Computed values

r²SCAN on HSE06 geometries predicts that Al on the Hf site in ordered Hf0.5Zr0.5O2 in Pc (polar orthorhombic phase, Hf and Zr in alternate (001) planes, charge +1, spin 1, about C1 symmetry, nucleus: O with 2 Hf at 2.09 to 2.19 Å, 1 Zr at 2.23 Å and 1 O at 2.26 Å, 4.97 Å from the atom with the most spin) (remark: a lower, rearranged state exists) has a ¹⁷O quadrupolar coupling constant C_Q of -4.49 MHz and an integrated spin magnetization in the atom's Voronoi volume of 0.349 electrons.
DFT (PBEsol) predicts that the hcp Ru(0001) / 4 atomic planes of W2N (fcc metal with ordered N in half of its octahedral holes)(001) / hcp Ru(0001) junction (written from the bottom layer up, lattice-matched with 15:5:15 surface cells, strains up to 2.4%, close-packed rows misoriented by 4° at the lower interface and 4° at the upper) (remark: the same calculation in r2SCAN missed its lab check; an idealized interface; a layer is distorted or partly rebuilt; a lower structure may exist) has a work of adhesion per unit area of the upper Ru to the W2N of 4.51 J/m^2.
PBEsol ΔSCF on r²SCAN+rVV10 geometries gives a C atom (bonded to 2 H, C and I) of intact adsorbed EtI on Mo(110), with half a layer of O in threefold hollows (2×1) (coverage 0.89 per nm²) (remark: not checked against measurements) a core-level C 1s binding-energy shift (relative to C bonded to 2 H, C and I in gaseous EtI, after adding the adsorbate-free surface's work function) of -1.85 eV.
r²SCAN+rVV10 predicts that WF6 adsorbed on bare Ta(110) (coverage 0.81 per nm², intact) (remark: at best metastable, as a reacted form is lower in r2SCAN+rVV10) has an adsorption-induced deformation energy of the surface of 0.36 eV, a molecular deformation energy on adsorption of 2.69 eV, an E_int between the deformed adsorbate and surface of -5.20 eV and an E_ads,nl (nonlocal dispersion part of the adsorption energy) of -0.40 eV.
RPBE//rev-vdW-DF2 gives cyclo[C(CH2CH3)CH2CH2CH2CH2]_ads → cyclo[C(CH2CH3)CH2CH2CH2CH]_ads + H_ads at the rhodium (111) surface (remark: not checked against measurements) a ΔE_rxn (species adsorbed separately) of -0.24 eV.
transition-state theory on HSE06-D3(BJ)//r²SCAN+rVV10 with a ωB97M-V cluster correction predicts that the etch step (*Ge)(*Si)SiF2 + HF(g) → (*Ge)SiF3 + *SiH (HF breaking the Si-Si back bond; once the site has reacted with 1 HF) on Si0.5Ge0.5(100)-2×1 with one H saturating the dangling bond of each dimer atom (at the Si that starts bonded to F at 1.60, F at 1.61, Si at 2.35 and Ge at 2.39 Å, whose 2.35 Å bond breaks, 1.22 nm² cell) (remark: r2SCAN+rVV10 missed its lab check on barriers; one random arrangement of the alloy) has a common logarithm of the rate in s⁻¹ per empty site for crossing the barrier from the gas at 1 Torr and 25 °C of -21.0, a common logarithm of the rate in s⁻¹ per empty site for crossing the barrier from the gas at 1 Torr and 250 °C of -10.7, a common logarithm of the rate in s⁻¹ per empty site for crossing the barrier from the gas at 1 Torr and 600 °C of -5.1, a log10(k/s⁻¹) for barrier crossing from the adsorbed state at 25 °C of -15.2 and a log10(k/s⁻¹) for barrier crossing from the adsorbed state at 250 °C of -3.5.
PBEsol ΔSCF on r²SCAN geometries gives N on the O site neighboring S on the O site in monoclinic hafnia (charge -1, on the O site with 3 Hf at 2.04 to 2.14 Å and the O site with 4 Hf at 2.14 to 2.25 Å, atom: Hf with 5 O at 2.10 to 2.22 Å, 1 N at 2.12 Å and 1 S at 2.38 Å, 2.1 Å from the defect) (remark: such values missed their lab check, which had only other elements; the frozen core may make Hf's shifts 10 to 20% too large) a Hf 4f XPS chemical shift relative to the defect-free host of -0.79 eV.
DFT (r2SCAN) gives substitutional Sn on the Ru site at the maximum of the generalized stacking fault energy (GSFE) curve for 1/3[1-100] slip on the (0001) plane in ruthenium metal in P6_3/mmc a net atomic charge of Sn from Bader analysis, site nearest the fault plane of 0.56 e, a nearest-neighbour distance of Sn at the site closest to the fault plane of 2.69 angstrom, a net atomic charge of Sn from Bader analysis, far from the fault of 0.63 e, a Sn nearest-neighbour distance far from the fault plane of 2.721 angstrom and a V_rel (far from the fault) of 5.8 Å³.
PBE0-D3(BJ)/SMD//B3LYP-D4 with 12 explicit outer waters predicts that the aqueous equilibrium [In(C2H3N3)(H2O)5]³⁺ ⇌ [In(C2H3N3)(OH)(H2O)4]²⁺ + H⁺ (ligand, in any protonation state: 1,2,4-triazole) (remark: the same calculation in ωB97M-V/SMD missed its lab check; the method's mean absolute error on like measurements is 2.2 log units; a structure keeps a stray imaginary mode) has an ionisation constant pKa at 25 °C of 3.7.
hybrid DFT (HSE06) gives the Σ21 (111) twist grain boundary in diamond-cubic C (remark: from thin grains and few k-points, so it can be tenths of an eV off) a calculated Eg of 5.61 eV, a topmost occupied level with respect to the bulk VBM of -0.13 eV and a lowest unoccupied level minus the bulk CBM of 0.15 eV.
PBE0-D3(BJ) on r²SCAN+rVV10 geometries gives the reaction Si-O + NH3 → Si-NH2 + H-O of one molecule with one Si-O bond in borophosphosilicate glass with three B and two P to 14 Si (modelled as Si28B6P4O75) (at one 1.61 Å bond picked as typical, with the attacked Si bonded to 4 O, and the leaving O to 2 Si at an angle of 150° to the bond) (remark: not checked against measurements; the glass is a bond-switching model; other bonds change too) a reactant complex energy with respect to the isolated molecule and the empty glass of -0.38 eV.
transition-state theory on r²SCAN+rVV10 gives PH3 adsorbed on dried non-crystalline SiO2 featuring exposed, strained Si sites and free OH groups at an areal density of 1.4 nm⁻² (surface cell area 1.45 nm²) (remark: not checked against measurements; one patch of a glass that a learned potential made; the slab has a lower form) an Arrhenius desorption activation energy of the intact molecule at 250 °C of 0.52 eV, a log10 A (s⁻¹), molecular desorption, 250 °C of 15.6, a 150 °C rate constant for desorption as the intact molecule, as log10(k/s⁻¹) of 9.3, a 250 °C rate constant for desorption as the intact molecule, as log10(k/s⁻¹) of 10.6, a 350 °C rate constant for desorption as the intact molecule, as log10(k/s⁻¹) of 11.3 and a 450 °C rate constant for desorption as the intact molecule, as log10(k/s⁻¹) of 11.9.